Computed values

[r2SCAN meta-GGA] Pt at the Σ3 (112)[1-10] symmetric tilt grain boundary in fcc Cu, most stable site, one solute atom per 0.63 nm²: shortest Pt–Cu interatomic distance involving the solute = 2.57 angstrom, Bader charge of the Pt solute = -0.73 e, V_Vor(Pt solute) = 12.6 Å^3